First-principles data

When the Al_{Cd} defect in Sn₂CdMgO₆ (R3) (1 in every 4 substituted) is calculated with PBEsol, the cell parameter a is 5.378 Å, the cell length c is 14.28 Å, the mean dopant–neighbour distance over the 6 closest atoms is 2.034 Å and the per-atom volume change ΔV/V0 is -1.709 %.
We ran PBEsol on the As_{C} defect in zincblende titanium carbide (1 in every 16 substituted) and found that its cell parameter a is 4.740 Å, its mean dopant–neighbour distance over the 4 closest atoms is 2.444 Å and its per-atom volume change ΔV/V0 is 3.264 %.
We ran PBEsol on Zn substituting for Ga in wurtzite GaP (P63mc) (1 in 18) and found that its cell parameter a is 3.822 Å, its cell length c is 6.329 Å, its mean dopant–neighbour distance over the 4 closest atoms is 2.335 Å and its per-atom volume change ΔV/V0 is -0.363 %.
When GaScAl2O6 (R3) is calculated with PBEsol, the cell parameter a is 4.979 Å and the cell length c is 13.24 Å.